{"compound": "clean (001)-oriented C54 TiSi2 surface", "system": "surface Ti atom (bonded to 7 Si, and to N of the adsorbate; 0.3 Å above the adsorbate-free surface's top heavy atom) beside intact adsorbed W(NtBu)2(NMe2)2, coverage 0.64 per nm²", "method": "r²SCAN+rVV10", "remark": "the thin slab distorts; the surface is metastable, as it has a lower form; partly dissociated, with a bond stretched by over 18%; a bond of the surface opens", "distance from Ti to its nearest bonded Si neighbour [angstrom]": 2.68, "d_max(Ti–Si) [angstrom]": 2.99, "Ti–N bond length to the adsorbate [angstrom]": 1.90}
{"compound": "a-In–Ga–Zn–O with cation ratio In:Ga:Zn = 1:1:4", "system": "Zn atom (bonded to 4 O; 3.63 Å from the defect) at an O vacancy with one H 2.9 Å away (charge -1; as H on metal; the missing O was bonded to 4 Zn; the metals nearest to the vacant site are Zn at 1.1 Å, Zn at 1.6 Å, Zn at 2.2 Å, Zn at 3.2 Å and Zn at 3.3 Å)", "method": "r2SCAN", "remark": "not checked against measurements; a learned potential made the glass; metals trap two of the electrons, and in HSE06 such forms are almost never as stable as charge +1; includes a lasting rearrangement of the glass; without the cell's charged background, about 0.2 eV higher per unit of positive charge; with the core hole its sign may differ", "initial-state Zn 1s core-level binding energy shift relative to the Zn average in the defect-free film [eV]": -0.25, "ΔEB(Zn 1s, initial state) with respect to the same site in the defect-free cell [eV]": -0.13}
{"compound": "HfO2(-111) (monoclinic, chlorinated surface, 9.2 Cl/nm²)", "system": "ligand transfer Cl* + Si(CH3)3(NMe2) → NMe2* + SiCl(CH3)3, which hands NMe2 to a top Hf atom (originally bonded to 4 O and 3 Cl), 1.31 nm² cell", "method": "r²SCAN+rVV10", "remark": "not checked against measurements; a far lower form of the product probably exists; includes the strain of a crowded layer", "energy change from the separated reactants to the products as adsorbed, desorption not included [eV]": 1.02}
{"compound": "a-In–Ga–Zn–O with cation ratio In:Ga:Zn = 2:3:1", "system": "Ga atom (bonded to 4 O; 2.61 Å from the defect) at interstitial H (charge +1; as a hydroxyl; nearest metals Zn at 2.3 Å, Ga at 2.6 Å, In at 2.6 Å, In at 2.7 Å and Ga at 2.9 Å)", "method": "r2SCAN", "remark": "such values missed their lab check; a learned potential made the glass", "⁷¹Ga quadrupole coupling constant (C_Q) [MHz]": 15.1, "asymmetry ηQ of the quadrupole coupling tensor": 0.70}
{"compound": "Si(100)-(2×1), with one H on each dimer atom", "system": "etch step (*Si)2(*SiH)Si(OCH3) + HCl(g) → (*Si)2SiCl(OCH3) + *SiH2 (HCl breaking the Si-Si dimer bond), 1.18 nm² cell", "method": "HSE06-D3(BJ)//r²SCAN+rVV10", "remark": "r2SCAN+rVV10 missed its lab check on barriers", "activation barrier relative to the adsorbed reactants [eV]": 1.44, "E(TS) − E(separated reactants) [eV]": 1.06, "reverse activation energy [eV]": 2.05}
{"compound": "the reaction HCl* → Cl* + H* on Al-terminated Al3Ti(110) precovered with 11.4 Cl per nm²", "system": "1.4 nm² cell", "method": "harmonic transition-state theory on optB88-vdW//rev-vdW-DF2", "remark": "the same calculation in rev-vdW-DF2 missed its lab check on clean surfaces' barriers; the layer has a lower arrangement that the search missed; the surface itself rearranges; counts from the reactant's rearranged layer; the top may be too high, as its layer is in a higher form than the reactant's; may include a further rebuilding of the surface", "common logarithm of the reaction probability per surface collision from the gas phase at 300 °C, layer blocking not included": -4.8}
{"compound": "tetragonal rutile tin(IV) oxide", "system": "vacancy-assisted diffusion of substitutional tantalum on tin sites, path: the lowest for long-range travel along one line, charge -3", "method": "PBEsol", "remark": "not checked against measurements", "minimum eigenvalue of ΔPij = Pij(saddle) − ⟨Pij(ground state)⟩, averaged over orientations, P being the elastic dipole tensor (positive for expansion) [eV]": -10.4, "middle principal value of the elastic dipole difference between the transition state and the orientational average of the ground state, positive for expansion [eV]": -6.9, "largest principal value of the saddle-point elastic dipole tensor relative to the orientationally averaged ground-state dipole tensor (positive for lattice expansion) [eV]": 16.2}
{"compound": "H-free amorphous silicon oxycarbide with 9 at.% C (Si42C10O64 model)", "system": "reaction Si-C + HBr → Si-Br + H-C of one molecule with one Si-C bond, at one 1.89 Å bond picked as typical, with the attacked Si bonded to 2 O and 2 C, and the leaving C to 4 Si at angles of 82°, 112° and 120° to the bond", "method": "PBE0-D3(BJ) on r²SCAN+rVV10 geometries", "remark": "not checked against measurements; the glass is a bond-switching model", "energy of the molecular precursor state relative to the gas-phase molecule plus the empty glass [eV]": -0.47}
{"compound": "nitrogen-doped polar orthorhombic Hf0.5Zr0.5O2 (space group Pca2_1), N on 3.12% of anion sites, compensating V_O on 1.56% of O sites", "system": "(111) film at +2% biaxial strain, one quasi-random Hf16Zr16O61N2 cell, uniform polarization reversal with the polar and spacer layers swapping roles", "method": "PBEsol", "remark": "not checked against measurements", "polarization switching barrier [meV per formula unit]": 42.2, "total energy change on polarization reversal with the dopant configuration frozen [meV per formula unit]": 27.8, "Ps = ΔP/2 along the c axis [μC/cm2]": 45.5}
{"compound": "substitutional N on the Si site near the Si(001) surface covered with Si4O5N2", "system": "7.3 Å into the Si from interface 1", "method": "TASK", "remark": "one site in one model; one charge is only metastable; the same calculation in HSE06 missed its lab check", "ε(+1/0) − E_VBM, Si [eV]": -0.11}
{"compound": "ZrCl4(ads) on the clean (001) surface of tetragonal W2N isotypic with β-Mo2N", "system": "coverage 0.68 per nm², intact", "method": "r²SCAN+rVV10", "remark": "the surface is metastable, as it has a lower form", "shortest interfacial Zr-W bond, adsorbate Zr to substrate W [angstrom]": 2.93, "shortest interfacial Cl-W bond, adsorbate Cl to substrate W [angstrom]": 2.50, "largest adsorption-induced change in Zr-Cl bond length [angstrom]": 0.208}
{"compound": "an interstitial O2 molecule in amorphous In-Ga-Zn oxide (In:Ga:Zn = 2:1:3)", "system": "at a site beside a void where it rests at charge 0 as a triplet O2 molecule, with O bonded to no metal, and O bonded to Zn at 2.39 Å, Fermi level at the conduction band minimum, against O2 gas", "method": "HSE06 (relaxed in HSE06)", "remark": "a learned potential made the glass; not checked against measurements, and a related check on crystals missed; without dispersion; one site in one model", "formation energy in charge state -2 [eV]": 0.04}
{"compound": "β-Si3N4(0001) surface terminated with 6.0 NH2 and 6.0 NH per nm²", "system": "band of the symmetric N-H stretch of NH2 bonded to Si (one mode per cell) at the reacting site before the step N-H* + N-HfCl3* → (N)2HfCl2* + HCl (earlier: HfCl4 binds at N-H and loses Cl as HCl), 1.5 nm² cell", "method": "PBEsol", "remark": "not checked against measurements", "IR intensity per cell with the field normal to the surface [km/mol]": 5.5}
{"compound": "hafnium zirconate", "space_group": "Pc", "system": "F(O)-H(i) pair, on the O site with 1 Hf + 2 Zr neighbours at a mean 2.11 Å, net spin 1 μB at charge +1 and 0 μB at charge 0, in a metastable form at charge 0", "method": "HISS", "remark": "one charge is never the lowest (negative U); from an extrapolated curve; such barriers missed their lab check, and real ones can be far lower", "classical barrier for electron capture at charge state +1 (configuration-coordinate diagram) [eV]": 0.19, "electron capture barrier from Marcus theory (initial charge state +1) [eV]": 0.14}
{"compound": "clean aluminum (111) surface", "system": "ordered monolayer of the phosphonic acid C11H25O4P (R-PO(OH)2 → RPO3H* + ½ H2, R = 11-hydroxyundecyl), 3.63 molecules per nm², 1 per cell", "method": "rev-vdW-DF2", "remark": "not checked against measurements", "substrate workfunction (WF) before SAM deposition [eV]": 4.30}
{"compound": "amorphous ternary oxide containing indium and gallium in a mole ratio of 3 to 1", "system": "O atom (bonded to 3 In and 1 Ga; 2.52 Å from the defect) at an O vacancy holding one H (charge -1; as H on metal; the missing O was bonded to 3 In and 1 Ga; nearest metals Ga at 1.7 Å, In at 1.9 Å, In at 2.4 Å, In at 2.5 Å and In at 3.6 Å)", "method": "HSE06 on r²SCAN geometries", "remark": "such values missed their lab check; a learned potential made the glass; it may ionize in a larger cell; metals trap two of the electrons, and in HSE06 such forms are almost never as stable as charge +1; the sign means little, as η is near 1", "¹⁷O QCC (C_Q) [MHz]": 3.23}
{"compound": "diamond (carbon)", "system": "As(C)-C(i) pair, charge 0, spin 1/2, about Cs symmetry, nucleus: C with 3 C at 1.33 to 1.40 Å, part of the defect and with the most spin", "method": "DD-PBE0 on HSE06 geometries", "remark": "its atoms moved far from the named sites", "isotropic HFCC for ¹³C [MHz]": 72.0, "¹³C anisotropic hyperfine parameter b (A∥ = a + 2b) [MHz]": 78.2, "local spin population from Voronoi analysis [electrons]": 0.650}
{"compound": "ALD surface step MoCl4* + H* → MoCl3* + HCl* on Mo(321) with 10.8 nm⁻² of preadsorbed H", "system": "1.11 nm² cell", "method": "harmonic transition-state theory on RPBE//rev-vdW-DF2", "remark": "an adsorbed state may be short-lived; it may split as it lands; the layer rearranges into a higher form than its reference, and a lower one may exist; only an estimate, as no saddle converged; may be too fast, as any rise to the separated fragments isn't counted", "log10 of the forward rate constant in s⁻¹ at 200 °C, per site at unit coverages": -4.6, "log10 of the forward rate constant in s⁻¹ at 300 °C, per site at unit coverages": -1.2, "log10 of the forward rate constant in s⁻¹ at 400 °C, per site at unit coverages": 1.2}
{"compound": "bare W(110)", "system": "Co atom (bonded to 7 C, and to W of the surface) of intact adsorbed CoCp(CO)2, coverage 0.88 per nm²", "method": "r²SCAN on r²SCAN+rVV10 geometries", "remark": "at best metastable, as a reacted form is lower", "net Bader charge of the cobalt atom in the ground state [e]": 0.45, "Co Bader charge (core-hole state, incl. hole charge) [e]": 0.36, "gain in QTAIM electron population of the adsorbate due to the core hole (exaggerates the charge transfer)": 1.00}
{"compound": "SiO2/4H-SiC(1-100) stack", "system": "Si atom (bonded to 2 O at 1.63 to 1.69 Å and 1 C at 2.15 Å; 2.6 Å from the defect's centre; 1.5 Å into the amorphous SiO2 from the interface) at interstitial C (charge 0; 0.9 Å into the 4H-SiC from the interface) in a stack", "method": "PBEsol ΔSCF on HSE06 geometries", "remark": "atoms' shifts narrowly missed their lab check; one small model of the interface; includes a wider rearrangement of the stack; atoms move off their sites; the frozen core made Si's shifts 12% too large in test molecules", "ΔEB(Si 2p) relative to the same atom in the defect-free system [eV]": -0.53, "Si 2p core-level shift in the initial-state approximation, with respect to the same atom in the absence of the defect [eV]": -0.46, "final-state relaxation contribution to the Si 2p BE shift vs. the same atom with no defect [eV]": -0.07}
{"compound": "AlH(CH3)2* → AlH(CH3)* + CH3* step on a mixed Al/Co-terminated CoAl(110) slab carrying 6.6 co-adsorbed Cl per nm²", "system": "0.91 nm² cell", "method": "rev-vdW-DF2", "remark": "this method missed its lab check on clean surfaces' barriers; the barrier may be too high, as the path starts above the reactants' lowest state; further bonds break past the saddle", "intrinsic activation energy of the surface step, from the adsorbed reactant [eV]": 0.43, "energy of the activated complex relative to the reactant in the gas phase [eV]": -1.55}
{"compound": "m-ZrO2(-111)-supported W_5 cluster (bare support)", "system": "lowest form found, unreacted with the surface", "method": "rev-vdW-DF2", "remark": "the same calculation in r2SCAN+rVV10 missed its lab check; rests on an intact structure that is metastable against reacting with the surface", "energy gain per atom on clustering of isolated adatoms (positive if clustering is favourable) [eV]": 2.85, "adatom detachment energy (one atom, final state an isolated adatom) [eV]": 3.80, "per-atom energy with the bulk metal as zero [eV]": 2.79, "average binding energy per atom of the supported cluster, free-atom reference (positive = bound) [eV]": 5.95, "fragmentation energy into adsorbed clusters of 3 and 2 atoms [eV]": 4.64}
{"compound": "bare p(2×2) reconstruction of Ge(100), dimers buckled", "system": "reaction Zr(NMe2)4 → Zr(NMe2)3* + NMe2* (dissociative adsorption), 1.28 nm² cell", "method": "r²SCAN+rVV10", "ZPE(adsorbed state before reaction) − ZPE(separated reactants) [eV]": 0.06, "ZPE contribution to the overall reaction energy, from the separated reactants to the product [eV]": 0.04}
{"compound": "lone Mg adatom at a square-microfaceted A step on Pt(111)", "method": "transition-state theory on PBEsol", "remark": "the same calculation in r2SCAN+rVV10 missed its lab check on barriers", "hop frequency per pathway for crossing the descending step at 25 °C [s⁻¹]": 2.4e+06, "hop frequency per pathway for crossing the descending step at 100 °C [s⁻¹]": 4.1e+07, "hop frequency per pathway for crossing the descending step at 250 °C [s⁻¹]": 1e+09, "hop frequency per pathway for crossing the descending step at 400 °C [s⁻¹]": 6.3e+09}
{"compound": "amorphous ternary oxide containing gallium and zinc in a mole ratio of 5 to 1", "system": "O atom (bonded to 3 Ga; 2.55 Å from the defect) at interstitial H (charge -1; as H on metal; nearest metals Ga at 1.6 Å, Ga at 1.6 Å, Ga at 2.9 Å, Ga at 3.0 Å and Ga at 3.3 Å)", "method": "r2SCAN", "remark": "not checked against measurements; a learned potential made the glass; usually not the lowest form at this charge; without the cell's charged background, about 0.2 eV higher per unit of positive charge; with the core hole its sign may differ", "initial-state O 1s core-level binding energy shift relative to the O average in the defect-free film [eV]": 0.25, "ΔEB(O 1s, initial state) with respect to the same site in the defect-free cell [eV]": 0.00}
{"compound": "AlSb(110) clean surface", "system": "reaction Al(CH3)3(g) → Al(CH3)2* + CH3* (dissociative adsorption; Al(CH3)2 goes to the Sb atom and CH3 to the Al atom) at two bonded surface atoms (bare Al and bare Sb), 1.61 nm² cell", "method": "HSE06-D3(BJ)//r²SCAN+rVV10", "remark": "not checked against measurements", "adsorption energy before reaction (negative if bound) [eV]": -1.39, "E_rxn (product vs. separated reactants) [eV]": -1.66}
{"compound": "near-interfacial V_O in an amorphous HfO2/Al2O3 bilayer, both layers amorphous", "system": "3.0 Å into the amorphous Al2O3 from interface 1, at a site bonded to 3 Al", "method": "TASK", "remark": "one site in one model; a lower structure may be missing; the same calculation in HSE06 missed its lab check", "Et − Ev (+2/0), a-HfO2 [eV]": 3.91}
{"compound": "interstitial O2 in amorphous InGaZnO_x (In:Ga:Zn = 2:1:2)", "system": "mean over sites beside voids, Fermi level at the conduction band minimum, against O2 gas", "method": "r2SCAN", "remark": "a learned potential made the glass; not checked against measurements, and a related check on crystals missed; without dispersion", "formation energy in charge state -2 [eV]": 0.17}
{"compound": "hafnon (hafnium(IV) silicate)", "system": "Zn(Hf), charge -1, spin 1/2, about Cs symmetry, nucleus: O with 1 Si at 1.63 Å and 2 Hf at 2.12 to 2.30 Å, 2.64 Å from the atom with the most spin, mean of 2 alike", "method": "HSE06", "remark": "this charge is never the stable one", "¹⁷O HFC principal value Aii (lowest in magnitude) [MHz]": 1.48, "¹⁷O principal hyperfine coupling constant (middle by magnitude) [MHz]": 1.77, "¹⁷O HFC principal value Aii (greatest in magnitude) [MHz]": -22.0, "core spin-polarisation contribution to A_iso(¹⁷O) [MHz]": 6.36}
{"compound": "aqueous-phase reaction between HF and Si(OH)3(SiF3) forming SiF4 and SiH(OH)3", "system": "undissociated molecules at 1 mol/L in pure water, no explicit solvent", "method": "DLPNO-CCSD(T)/CBS//B3LYP-D4 plus ωB97M-V/SMD solvation", "remark": "checked against only a few measurements; the continuum hydrates HF too weakly", "reaction Gibbs energy ΔrG at 25 °C [kJ mol⁻¹]": -150.7}
{"compound": "alpha-quartz silicon(IV) oxide", "space_group": "P3221", "system": "Ge(Si)-Zr(Si) pair, charge -1, spin 1/2, about C1 symmetry", "method": "r²SCAN on HSE06 geometries", "remark": "a lower, rearranged state exists", "total spin population on the Ge atoms [electrons]": 0.53, "total spin population on the O atoms [electrons]": 0.45, "total spin population on the Si atoms [electrons]": 0.02, "total spin population on the Zr atoms [electrons]": 0.00}
{"compound": "C-type yttrium sesquioxide", "system": "Hf(Y)-H(i) pair, charge -1, spin 1/2, on the Y site with 6 O at a mean 2.28 Å, about C1 symmetry, nucleus: Y with 6 O at 2.25 to 2.38 Å, 3.8 Å from the atom with the most spin", "method": "DD-PBE0 on HSE06 geometries", "remark": "hardly checked against measurements for such a metal; the orbital term is left out, and may be large; the isotropic part lacks core polarization", "⁸⁹Y isotropic hyperfine coupling constant [MHz]": -32.2, "A_dip(⁸⁹Y) (A∥ = A_iso + 2A_dip) [MHz]": -3.43}